| compound | symmetry | functional | mixing energy relative to InGa3P3Sb and InAl3P3Sb in the P3m1 structure [meV per atom] |
|---|---|---|---|
| ordered In0.25Al0.125Ga0.625P0.75Sb0.25 | Cm | GGA-PBEsol | 13.62 |